DFT results

BaMgGe in No. 129 by r2SCAN => density 4.51 g/cm³, energy above competing phases -102 meV/atom, cohesive energy 3.19 eV/atom, states at Fermi level 0.08 per eV per atom; vs experiment: density 4.54 g/cm³ (anti-PbFCl type, directly measured density)
ordered Ga0.5Al1.5Te3 in No. 6 by r2SCAN+rVV10 => volume 33.1 Å³/atom
Pd9Zn9Si2 in No. 107 by r2SCAN => net moment 0.00 μB/atom
TbNiGa4 in No. 63 by r2SCAN => bulk modulus 99 GPa